{"formula": "amorphous Ga-Zn oxide (Ga:Zn = 2:1)", "case": "O atom (neighbours Ga at 1.92 Å (which has 4 O), Ga at 1.98 Å (3 O), Ga at 2.03 Å (5 O), Zn at 2.18 Å (4 O); 2.8 Å from the defect) at interstitial H (charge -1; as H on metal; nearest metals Ga at 1.5 Å, Ga at 3.3 Å, Zn at 3.3 Å, Ga at 3.3 Å and Ga at 3.4 Å)", "xc": "r²SCAN", "remark": "such values missed their lab check; a learned potential made the glass; usually not the lowest form at this charge; includes a lasting rearrangement of the glass; the sign means little, as η is near 1", "quadrupole coupling C_Q of ¹⁷O [MHz]": 2.35, "field-gradient asymmetry η": 0.92}
{"formula": "amorphous 3:1:1 indium-gallium-zinc oxide", "case": "O atom (bonded to 3 In and 1 Ga; 2.74 Å from the defect) at interstitial H (charge +1; as a hydroxyl; nearest metals In at 2.5 Å, Ga at 2.6 Å, In at 2.7 Å, In at 2.7 Å and In at 2.7 Å)", "xc": "HSE06 on r²SCAN geometries", "remark": "such values missed their lab check; a learned potential made the glass", "quadrupole coupling C_Q of ¹⁷O [MHz]": 2.40}
{"formula": "a-InGaZnO4 (cooling rate 3 K/ps)", "case": "O atom (bonded to 2 In, 1 Ga and 1 Zn at 1.86 to 2.30 Å), defect-free, melt-quenched sample 6", "xc": "HSE06 on r²SCAN geometries", "remark": "such values missed their lab check; a learned potential made the glass", "quadrupole coupling C_Q of ¹⁷O [MHz]": -3.21}
{"formula": "amorphous In-Zn oxide (In:Zn = 1:3)", "case": "O atom (bonded to 1 In and 3 Zn; 3.42 Å from the defect) at an O vacancy holding one H (charge -1; as H on metal; the missing O was bonded to 1 In and 3 Zn; nearest metals In at 1.5 Å, Zn at 1.8 Å, Zn at 1.9 Å, Zn at 2.2 Å and In at 3.3 Å)", "xc": "LAK on r²SCAN geometries", "remark": "such values missed their lab check; a learned potential made the glass; it may ionize in a larger cell; metals trap two of the electrons, and in HSE06 such forms are almost never as stable as charge +1", "quadrupole coupling C_Q of ¹⁷O [MHz]": 1.46}
{"formula": "amorphous In-Ga-Zn oxide (In:Ga:Zn = 4:1:1)", "case": "O atom (bonded to 4 In; 2.88 Å from the defect) at an O vacancy holding two H (charge 0; as two H on metals; the missing O was bonded to 4 In; nearest metals In at 2.1 Å, In at 2.2 Å, In at 2.3 Å, In at 2.4 Å and Ga at 3.2 Å)", "xc": "HSE06 on r²SCAN geometries", "remark": "such values missed their lab check; a learned potential made the glass", "quadrupole coupling C_Q of ¹⁷O [MHz]": -2.55}
{"formula": "amorphous In-Ga oxide (In:Ga = 1:5)", "case": "O atom (bonded to 3 Ga; 2.57 Å from the defect) at an O vacancy holding one H (charge -1; as H on metal; the missing O was bonded to 3 Ga; nearest metals Ga at 2.0 Å, Ga at 2.2 Å, Ga at 2.2 Å, Ga at 3.4 Å and In at 3.5 Å)", "xc": "HSE06 on r²SCAN geometries", "remark": "such values missed their lab check; a learned potential made the glass; it may ionize in a larger cell; metals trap two of the electrons, and in HSE06 such forms are almost never as stable as charge +1", "quadrupole coupling C_Q of ¹⁷O [MHz]": 6.38}
{"formula": "amorphous oxide of In and Zn in the atomic ratio 1:2", "case": "O atom (bonded to 1 In and 3 Zn; 3.70 Å from the defect) at an O vacancy holding one H (charge -1; as H on metal; the missing O was bonded to 1 In and 3 Zn; nearest metals Zn at 1.9 Å, Zn at 2.1 Å, In at 2.3 Å, Zn at 2.4 Å and Zn at 2.8 Å)", "xc": "HSE06 on r²SCAN geometries", "remark": "such values missed their lab check; a learned potential made the glass; it may ionize in a larger cell; metals trap two of the electrons, and in HSE06 such forms are almost never as stable as charge +1", "quadrupole coupling C_Q of ¹⁷O [MHz]": 1.76}
{"formula": "amorphous Ga-Zn oxide (Ga:Zn = 1:1)", "case": "O atom (bonded to 2 Ga and 1 Zn at 1.86 to 1.97 Å), defect-free, quenched sample 8", "xc": "HSE06 on r²SCAN geometries", "remark": "such values missed their lab check; a learned potential made the glass", "quadrupole coupling C_Q of ¹⁷O [MHz]": 5.47}